Simulation summary

Calculations on GeO7Sc2Si in Cm with DFT-r2SCAN yield a mean electron mass of 2.27 electron masses.
Calculations on a CoFe(010) slab in Cmmm (8.0 Å thick film) with RPBE yield a density of states within about 0.2 eV of the Fermi level of 0.821 states/eV per atom, a spin polarisation near the Fermi level of -68.38 % and a largest spin moment on one atom of 2.873 μB.
With WC, we obtain for the (110) surface of Mn2GaAl in Pmmm (13.0 Å film) a largest spin moment on one atom of 2.865 μB.
Calculations on a CoFeNi(100) slab in I4mm (3.7 Å thick film) with DFT-r2SCAN yield a work function of 4.12 eV.
Calculations on C4Si3Sn in P3m1 (biaxially strained by -1.5% in the ordered crystal's own (0001) plane) with DFT-PBEsol yield a lattice constant a of 3.147 Å and a lattice constant c of 10.59 Å.
With rVV10, we obtain for a Sb dopant on a Ta site (Sb_Ta) in O4TaW in P-6m2 (1 of 4 replaced) a lattice constant a of 2.972 Å, a lattice constant c of 9.807 Å, a mean distance from the doped site to its 6 nearest neighbours of 2.318 Å and a change in volume per atom of 2.868 %.
With PBE0, we obtain for Al2PSb in Pmm2 a calculated widest gap near the Fermi level of 1.531 eV and a calculated gap between filled and empty levels of 1.531 eV.
Calculations on an O4SiSn(100) slab in P-421m (4.5 Å thick film) with HSE06@PBE yield a calculated band gap of 4.48 eV.